First-principles data

Hf on Al's site next to Si on Al's site in rhombohedral LaAlO3 [R-3c] was studied in PBE0, where its association energy (> 0 is attractive) for $\mathrm{Hf_{Al}}^{1+}$ + $\mathrm{Si_{Al}}^{1+}$ -> ($\mathrm{Hf_{Al}}$–$\mathrm{Si_{Al}}$)$^{2+}$ equals -0.03 eV. Within DFT-r2SCAN, the (110) surface plane of orthorhombic Bi3 Nb1 O7 [C222$_{1}$, orthorhombic] (a half-occupied layer of O termination above Bi, Bi, a half-occupied layer of O and O, from the bulk band edges) is found to have an ionization energy of 5.12 eV. Platinum dissolved at low concentration in hexagonal molybdenum mononitride (MoN) [P6$_{3}$/mmc, hexagonal] was studied in DFT-r2SCAN (remark: it replaces Mo), where its enthalpy of solution at saturation equals 4.02 eV and its volume change equals 3.6 Å³ per solute atom. Sr on the Zn site in monoclinic Cu2 O14 Sr9 Zn4 [C2/m, monoclinic] (4i position, fractional coordinates 0.4, 0, 0.46) was studied in r2SCAN with HSE06 band edges, where its charge-state transition level (0/1+) referenced to the VBM equals 0.76 eV and its donor ionization energy (0/1+) equals 2.87 eV.